First-principles data

[rev-vdW-DF2//r2SCAN+rVV10] amorphous Al2O3 surface with an OH density of 7.2 nm⁻², reaction [C6H13S]* + MoCl5 → Cl* + [C6H13S]MoCl4 at a full inhibitor layer of hexanethiol (bound by HexSH + OH* → C6H13S* + H2O; 4.5 per nm²), 1.11 nm² cell (remark: not checked against measurements; from a constrained structure, not a true saddle; one patch of a glass that a learned potential made; the slab has a lower form; the top may be a constrained point on the way into the layer): transition-state energy (relative to the separated reactants) = 0.36 eV
[r2SCAN+rVV10] Mg:ZrO2 in the antipolar Pbca phase, 3.12 cation% Mg, with compensating V_O on 1.56% of O sites, clamped to the polar phase's (111) plane at 0% biaxial strain, in its own lowest orientation, one quasi-random Zr31MgO63 cell: volume per cation site = 33.80 Å³, mean in-plane stress (positive if tensile) = 1.5 GPa
[LDA] wurtzite GaN with Zn on 2.08% of the cation sites and O on 2.08% of the anion sites, stress-free, one quasi-random Ga47ZnN47O cell (remark: not checked against measurements): electromechanical coupling kt² = 1.7 %
[HISS] β-Si3N4, manganese substituting for silicon (Mn_Si), net spin 3 μB at charge 0 and 4 μB at charge -1 (remark: such values missed their lab check): vertical emission energy if radiative (electron capture at charge 0) = 4.09 eV, vertical photoionization energy (electron release from charge -1) = 5.87 eV, vertical emission energy if radiative (hole capture at charge -1) = 0.75 eV, vertical photoionization energy (hole release from charge 0) = 2.53 eV
[scalar-relativistic r2SCAN] an isolated pair of neutral F and La atoms, lowest electronic state found (remark: the basis may hold a barely bound electron too tightly): energy of the next electron configuration found above the lowest (0.35 Å apart) = 0.53 eV
[RPBE] Co [#225], O_i diffusion, ferromagnetic, at the highest saddle for diffusion in three dimensions, O next to 4 Co: shortest O-Co distance = 1.81 Å, distance of O from the nearest ideal Co site = 1.45 Å, length of O's hop = 1.54 Å
[B3LYP-D4/C-PCM] aqueous oxidation of the Si-Si bond of Si(BH3⁻)(SiH3)(OH)-SiH3 (a cluster model of silicon with boron) by H2O2, 3 further explicit waters, etchant at 1 mol/L, one-step oxidation (remark: this method missed its lab check): Gibbs energy rise at 25 °C (between the two points that set ωB97M-V's barrier) = 108.1 kJ/mol
[harmonic transition-state theory on RPBE//rev-vdW-DF2] reaction CN* → C* + N* on Si-terminated hexagonal MoSi2(10-11) (remark: the surface itself rearranges; a much lower path may exist): log10 of the forward rate constant in s⁻¹ (200 °C) = -8.8, log10 of the forward rate constant in s⁻¹ (300 °C) = -5.0, log10 of the forward rate constant in s⁻¹ (400 °C) = -2.4